LaB₆(111) deposited on V₃B₂(100) by r²SCAN+rVV10 => work of separation 3.21 J/m², shortest distance across 1.76 Å, contact potential 0.255 eV
Cu(111) deposited on trigonal La₂O₃(0001) by r²SCAN+rVV10 (remark: this method failed a lab check: work of separation) => work of separation 0.945 J/m²